Calculated properties

Within HSE06 hybrid DFT, a Li dopant on a Zn site next to the O vacancy in indium gallium zinc oxide [P2/m, #10] (ordered cation sublattice, most stable configuration taken separately for each charge state) (remark: not checked against measurements) is found to have a minimum principal component of the elastic dipole tensor, charge state +1, Fermi level at the valence band maximum (positive for expansion) of -3.1 eV, an elastic dipole tensor, middle principal component, q = +1, EF at VBM, positive if the defect expands the lattice of -0.5 eV and a largest principal elastic dipole component, q = +1, Fermi level referenced to and set at the VBM (positive sign for lattice dilation) of 1.4 eV.
H at an interstitial site next to H at an interstitial site in bixbyite scandium(III) oxide (ground-state structure at each charge state q) was studied in DD-r2SCAN (remark: the pair may not be bound; not checked against measurements), where its minimum principal component of the elastic dipole tensor, charge state +2, Fermi level at the valence band maximum (positive for expansion) equals 4.4 eV, its elastic dipole tensor, middle principal component, q = +2, EF at VBM, positive if the defect expands the lattice equals 6.0 eV and its largest principal elastic dipole component, q = +2, Fermi level referenced to and set at the VBM (positive sign for lattice dilation) equals 9.0 eV.
Within HSE06 hybrid DFT, an Au dopant on a Zr site in m-zirconium oxide (ground-state structure at each charge state q) (remark: the supercell may bias an open shell's anisotropy; not checked against measurements) is found to have a minimum principal component of the elastic dipole tensor, charge state +2, Fermi level at the valence band maximum (positive for expansion) of -7.6 eV, an elastic dipole tensor, middle principal component, q = +2, EF at VBM, positive if the defect expands the lattice of 4.1 eV and a largest principal elastic dipole component, q = +2, Fermi level referenced to and set at the VBM (positive sign for lattice dilation) of 8.2 eV.
A vacancy of N next to a vacancy of Si in β-Si3N4 [P63/m] (in its lowest form at each charge) was studied in DD-r2SCAN (remark: not checked against measurements), where its minimum principal component of the elastic dipole tensor, charge state -1, Fermi level at the valence band maximum (positive for expansion) equals -24.9 eV, its elastic dipole tensor, middle principal component, q = -1, EF at VBM, positive if the defect expands the lattice equals -7.8 eV and its largest principal elastic dipole component, q = -1, Fermi level referenced to and set at the VBM (positive sign for lattice dilation) equals -4.7 eV.